Simulation summary

In experiments on S (Fddd), the density is 2.06 g/cm³ (specific gravity). We ran DFT (r2SCAN) on S in C2/m and found that its calculated density is 2.706 g/cm³, its average nearest-neighbor distance is 2.252 Å, its b lattice parameter is 3.531 Å and its conventional unit-cell parameter β is 102.7 °.

When SbTaF$_{8}$ in Cmmm is calculated with HSE06@PBE, the computed direct gap E$_{g}$,dir is 4.130 eV.

We ran DFT (PBEsol) on Ba2LaNbO6 in C2/m (-3.6% biaxial strain in the (001) plane) and found that its lowest zone-center optical phonon frequency (negative if imaginary) is 99.88 cm^-1.

We ran PET-OMAD-S (machine-learned potential) on Re3P2S3 in P-62m (remark: without LO-TO splitting) and found that its ω$_{max}$(Γ) is 412 cm^-1.

We ran DFT (r2SCAN) on ordered Sc$_{0.4}$In$_{0.2}$Al$_{0.4}$N in Immm (-3% uniaxial strain along [100]) and found that its computed direct gap E$_{g}$,dir is 1.747 eV.

When Hg$_{2}$ZnS$_{3}$ in C2 is calculated with HSE06@PBE, the computed VBM–CBM gap is 2.5 eV.

We ran PET-MAD-S 1.6 (machine-learned potential) on ordered Sn$_{0.5}$Ge$_{0.5}$P in I$\bar{4}$2d (remark: without LO-TO splitting) and found that its ω$_{max}$(Γ) is 352 cm^-1.

When hexagonal close-packed Sn is calculated with DFT (r2SCAN), the lowest zone-center optical phonon frequency (negative if imaginary) is 23.20 cm^-1.

When Pt$_{3}$IrSi$_{4}$ in Cm is calculated with DFT (PBEsol), the electronic DOS in a window of about ±0.4 eV centered on the Fermi energy is 0.222 states/eV per atom.

We ran WC on ZrNbSi4 in C2/m and found that its computed VBM–CBM gap is 0.0 eV.

We ran AM05 on rutile SnO$_{2}$ in P4$_{2}$/mnm (+2% biaxial strain in the (110) plane) and found that its lowest zone-center optical phonon frequency (negative if imaginary) is 126.3 cm^-1.

We ran DFT (r2SCAN) on ordered Al$_{0.5}$In$_{0.5}$P$_{0.5}$Sb$_{0.5}$ in Pmm2 and found that its computed direct gap E$_{g}$,dir is 0.642 eV.